r²SCAN predicts that hexagonal RbY$_2$CsS$_4$ [#187] has a formation energy of -2.18 eV/atom.